First-principles data

crystal  symmetry  case  method  result
rock-salt ScBi  Fm-3m  -  PBEsol  average DOS within approximately ±0.4 eV of the Fermi level 0.228 states/eV per atom
Sn6TeSe  Pmm2  +1.6% biaxial strain in the (010) plane  r2SCAN  average DOS within approximately ±0.4 eV of the Fermi level 0.358 states/eV per atom; strain energy per atom 2.239 meV/atom; average in-plane stress (tensile positive) 1.547 GPa
Pt<sub>6</sub>Te<sub>5</sub>S  R32  -  PBEsol  average DOS within approximately ±0.4 eV of the Fermi level 0.553 states/eV per atom
Ni<sub>3</sub>Ag<sub>6</sub>InSb  Cm  -  HSE06  average DOS within approximately ±0.4 eV of the Fermi level 0.315 states/eV per atom